Simulation summary

Within PBEsol on rescaled r2SCAN geometries, the Ti-H pair (Ti on Ru's site and interstitial H) in Ru (P63/mmc) (96-site supercell, 3.29 Å apart, sharing 3 host neighbours, H beside 6 Ru) (remark: not checked against measurements) is found to have an E_bind (> 0 attractive, < 0 repulsive) of 0.053 eV.
Within r2SCAN meta-GGA, the Cu_Mo + C_i defect complex in molybdenum (Mo) (Im-3m, #229) (108-site supercell, 1.89 Å apart, sharing 4 host neighbours, C beside 5 Mo) (remark: not checked against measurements; the interaction reaches far, so further shells and periodic images may matter) is found to have an E_bind (> 0 attractive, < 0 repulsive) of 0.811 eV.